Simulation summary

G0W0@ωB97X-D3(BJ)//ωB97X-D3(BJ) predicts that gaseous ZrCl3(dmp) (name: trichloro(3-dimethylaminopropyl)zirconium) (remark: not checked against measurements) has a binding energy of occupied level 25 counted down from the HOMO, degenerate levels counted once of 37.6 eV.